{"formula": "MoCrGe2S2", "sg": "P2/m", "xc": "PBE", "remark": "not the ground state", "computed E_g [eV]": 0.00}
{"formula": "t-tellurium", "xc": "LDA", "remark": "doubtful: the gap is so narrow that the bands may be crossed or inverted", "computed E_g [eV]": 0.14, "expt.": "band gap = 0.34 eV (hexagonal)"}
{"formula": "W3S4Se2", "case": "nanosheet, +1.2% biaxial strain in its plane", "xc": "GLLB-SC", "computed E_g [eV]": 1.99}
{"formula": "Au2CuSn", "sg": "C2/m", "case": "at 0.5 GPa", "xc": "PBEsol", "computed E_g [eV]": 0.00}
{"formula": "V3Mn3Sn2", "sg": "P-6m2", "case": "+0.8% biaxial strain in the (0001) plane", "xc": "PBEsol", "computed E_g [eV]": 0.00}
{"formula": "ZrPI", "sg": "P3m1", "xc": "vdW-DF2", "computed E_g [eV]": 1.62}
{"formula": "Hf2ZrTiO8", "sg": "C222", "case": "+3.6% biaxial strain in the (001) plane", "xc": "PBE+SOC", "computed E_g [eV]": 2.89}
{"formula": "lanthanum aluminium oxide (LaAlO3)", "sg": "R-3", "xc": "LDA", "computed E_g [eV]": 4.05, "expt.": "LaAlO3 (perovskite, R-3c): band gap = 5.6 eV"}
{"formula": "Ca2FeNbO6", "sg": "Pmm2", "xc": "r2SCAN", "computed E_g [eV]": 0.00}
{"formula": "NbOS", "sg": "Pmn2_1", "xc": "vdW-DF", "computed E_g [eV]": 0.00}
{"formula": "L10 AuCu", "sg": "P4/mmm", "xc": "rev-vdW-DF2", "computed E_g [eV]": 0.00}
{"formula": "HfZrTi2O8", "sg": "I-4", "case": "+2.4% biaxial strain in the (001) plane", "xc": "PBE", "computed E_g [eV]": 3.00}
{"formula": "Pb2LaNbO6", "sg": "Pmm2", "xc": "LDA", "computed E_g [eV]": 1.66}
{"formula": "GeSi3", "sg": "R3m", "case": "at 4 GPa", "xc": "GW (G0W0@PBE)", "computed E_g [eV]": 0.97}
{"formula": "2H delafossite copper aluminum dioxide", "xc": "AM05", "computed E_g [eV]": 1.98}
{"formula": "MnPb", "sg": "Pm-3m", "xc": "LDA", "computed E_g [eV]": 0.00}
{"formula": "TiSnSe4", "sg": "P2/m", "xc": "HSE06", "computed E_g [eV]": 0.00}
{"formula": "ScIn2GaO6", "sg": "R3", "case": "-2% biaxial strain in the (0001) plane", "xc": "LDA", "computed E_g [eV]": 2.21}
{"formula": "WS2", "sg": "P63/mmc", "case": "+2.4% biaxial strain in the (0001) plane", "xc": "MS2", "computed E_g [eV]": 0.77, "expt.": "unstrained WS2 (layer-type, P63/mmc): band gap = 1.35 eV"}
{"formula": "cotunnite hafnium(IV) oxide", "xc": "LDA", "computed E_g [eV]": 3.24, "expt.": "HfO2 (phase not stated): band gap = 5.5 eV (approximate)"}
{"formula": "CdHgZn3Te5", "sg": "Cm", "case": "+3% uniaxial strain along [001]", "xc": "HSE06@PBE", "computed E_g [eV]": 1.35}
{"formula": "WTeReO9", "sg": "P3m1", "xc": "r2SCAN", "computed E_g [eV]": 0.00}
{"formula": "AuCu3O2", "sg": "R-3m", "case": "at 2.5 GPa", "xc": "GW (G0W0@PBE)", "computed E_g [eV]": 0.99}
{"formula": "YSiGeNbS8", "sg": "I-4m2", "case": "-1% biaxial strain in the (001) plane", "xc": "HSE06@PBE", "computed E_g [eV]": 1.72}